DFT results

hafnium rhodium oxide (Hf8Rh2O) (C2/m) / DFT-r2SCAN / interband ε2 at 3 eV 15 / interband ε2 at 5 eV 8.6
intermetallic Mg4Au3Bi (R-3m) / DFT-r2SCAN / interband ε2 at 3 eV 7.3 / interband ε2 at 5 eV 3.8
intermetallic Mg2NiGa8 (P4/mmm) / DFT-r2SCAN / interband ε2 at 3 eV 12 / interband ε2 at 5 eV 3.6
Cu2AuIn4 (R-3m) / DFT-r2SCAN / interband ε2 at 0.5 eV 68 / interband ε2 at 0.75 eV 61 / interband ε2 at 1 eV 49 / interband ε2 at 1.25 eV 36 / interband ε2 at 1.5 eV 27 / interband ε2 at 2 eV 19
ordered ScPd2Ge0.5Si0.5 (Amm2) / DFT-r2SCAN / interband ε2 at 0.5 eV 26 / interband ε2 at 0.75 eV 39 / interband ε2 at 1 eV 27 / interband ε2 at 1.25 eV 23 / interband ε2 at 1.5 eV 24 / interband ε2 at 2 eV 18
intermetallic MgAgZn (Immm) / DFT-r2SCAN / interband ε2 at 0.5 eV 69 / interband ε2 at 0.75 eV 59 / interband ε2 at 1 eV 49 / interband ε2 at 1.25 eV 28 / interband ε2 at 1.5 eV 17 / interband ε2 at 2 eV 14
intermetallic Ir2HfGa (I4/mmm) / DFT-r2SCAN / interband ε2 at 3 eV 22 / interband ε2 at 5 eV 13
zirconium zinc oxide (Zr6ZnO) (P-1) / DFT-r2SCAN / interband ε2 at 0.5 eV 59 / interband ε2 at 0.75 eV 47 / interband ε2 at 1 eV 37 / interband ε2 at 1.25 eV 32 / interband ε2 at 1.5 eV 29 / interband ε2 at 2 eV 25
Co (Fm-3m) / DFT-r2SCAN / interband ε2 at 3 eV 17 / interband ε2 at 5 eV 3.9
intermetallic ScPd4Ga2Al (R-3m) / DFT-r2SCAN / interband ε2 at 3 eV 9.7 / interband ε2 at 5 eV 7.1
LiRh3Si2 (P-3m1) / DFT-r2SCAN / interband ε2 at 0.5 eV 12 / interband ε2 at 0.75 eV 20 / interband ε2 at 1 eV 23 / interband ε2 at 1.25 eV 22 / interband ε2 at 1.5 eV 19 / interband ε2 at 2 eV 14
CaYBi (I4/mmm) / r2SCAN+rVV10 / interband ε2 at 0.5 eV 7.5 / interband ε2 at 0.75 eV 5.5 / interband ε2 at 1 eV 6.9 / interband ε2 at 1.25 eV 7.0 / interband ε2 at 1.5 eV 6.0 / interband ε2 at 2 eV 5.8
Sr2CaPdPt6B2 (R-3m) / DFT-r2SCAN / interband ε2 at 3 eV 11 / interband ε2 at 5 eV 5.8
intermetallic Nd2Tl (P63/mmc) / DFT-r2SCAN / interband ε2 at 3 eV 14 / interband ε2 at 5 eV 4.8
calcium scandium indium oxide (CaScIn4O8) (R3m) / DFT-r2SCAN / interband ε2 at 0.5 eV 0.00 / interband ε2 at 0.75 eV 0.00 / interband ε2 at 1 eV 0.17 / interband ε2 at 1.25 eV 4.1 / interband ε2 at 1.5 eV 2.9 / interband ε2 at 2 eV 0.44
CrNi5Pd2 (I4/mmm) / DFT-r2SCAN / interband ε2 at 0.5 eV 120 / interband ε2 at 0.75 eV 80 / interband ε2 at 1 eV 56 / interband ε2 at 1.25 eV 52 / interband ε2 at 1.5 eV 40 / interband ε2 at 2 eV 25
Hf6ZnSe2 (P-62m) / DFT-r2SCAN / interband ε2 at 3 eV 15 / interband ε2 at 5 eV 8.3
Ca2AgIn3 (Pmm2) / DFT-r2SCAN / interband ε2 at 0.5 eV 22 / interband ε2 at 0.75 eV 20 / interband ε2 at 1 eV 12 / interband ε2 at 1.25 eV 14 / interband ε2 at 1.5 eV 25 / interband ε2 at 2 eV 19
gold gallium silicide (Au8Ga2Si) (C2/m) / DFT-r2SCAN / interband ε2 at 3 eV 7.9 / interband ε2 at 5 eV 5.5
La6SbS5 (C2/m) / r2SCAN+rVV10 / interband ε2 at 0.5 eV 53 / interband ε2 at 0.75 eV 15 / interband ε2 at 1 eV 6.4 / interband ε2 at 1.25 eV 3.3 / interband ε2 at 1.5 eV 2.1 / interband ε2 at 2 eV 1.7
CaScMgPt2 (I-4m2) / DFT-r2SCAN / interband ε2 at 0.5 eV 49 / interband ε2 at 0.75 eV 31 / interband ε2 at 1 eV 21 / interband ε2 at 1.25 eV 18 / interband ε2 at 1.5 eV 15 / interband ε2 at 2 eV 11
intermetallic Pd2InSn (Pmmn) / DFT-r2SCAN / interband ε2 at 0.5 eV 54 / interband ε2 at 0.75 eV 36 / interband ε2 at 1 eV 26 / interband ε2 at 1.25 eV 13 / interband ε2 at 1.5 eV 8.1 / interband ε2 at 2 eV 5.5
MgNi7P2 (I4/mmm) / DFT-r2SCAN / interband ε2 at 3 eV 11 / interband ε2 at 5 eV 5.5
L12 La3In / DFT-r2SCAN / interband ε2 at 0.5 eV 54 / interband ε2 at 0.75 eV 47 / interband ε2 at 1 eV 43 / interband ε2 at 1.25 eV 40 / interband ε2 at 1.5 eV 36 / interband ε2 at 2 eV 23